Computed values

Rh2Ru4TaTi in P4/mmm, No. 123
functional: r2SCAN meta-GGA
electrical resistivity at 300 K: 17.2 μΩ-cm

PtIrGe2 in Pmc21
functional: SevenNet-l3i5 (machine-learned potential)
softest optical mode frequency at q = 0 (negative if unstable): 39.79 1/cm

BKMgN2 in I-4m2, No. 119
functional: DFT (PBEsol)
me*: 0.46 m_e

AgGaMgS4Zn in I-4, No. 82
functional: vdW-DF3-opt2
me*: 0.18 m_e

HfTi2Au in P4/mmm, on the lattice of HfZr2Au
functional: WC+SOC
density of electronic states g(E) within roughly 0.2 eV on either side of the Fermi level: 1.225 states/eV per atom
mean Fermi speed: 1.752 10⁵ m/s

AgAl3Ti in P3m1, No. 156, using the TiCuAl3 cell parameters
functional: r2SCAN meta-GGA
theoretical band gap: 0.00 eV

CrFe2Ir9 in P-3m1, No. 164
functional: TM
density of electronic states g(E) within roughly 0.4 eV on either side of the Fermi level: 0.967 states/eV per atom
spin polarization near the Fermi level: 27.95 %
largest local spin magnetic moment μ_spin: 2.830 μB

LaNiSb in P63/mmc
functional: DFT (PBEsol)
remark: without LO-TO splitting
ω_max(Γ): 221 1/cm